Computed values

BEEF-vdW run on palladium bismuth arsenide (Pd7BiAs2) (Fmmm) finished: average DOS within approximately ±0.4 eV of the Fermi level = 0.469 states/eV per atom
OFR2 run on G-phase Ti6Ni7Al16, Co_Ni (site 1 of 2), 1 in 7 finished: average DOS within approximately ±0.4 eV of the Fermi level = 0.409 states/eV per atom